1. α-cristobalite SiO2(101) with 4.9 single silanols per nm², band of the bend of OH bonded to Si (the higher in wavenumber of 2 such; one mode per cell) at the reacting site before the step Hf-O-H* + AlMe3 → Hf-O-AlMe2* + CH4 (earlier: HfCl4 binds at O-H and loses Cl as HCl, then H2O replaces the grafted group's Cl with OH, releasing HCl (three times)), 1.6 nm² cell: rev-vdW-DF2 (remark: not checked against measurements) integrated IR absorption intensity per cell, polarised along the surface normal 31 km/mol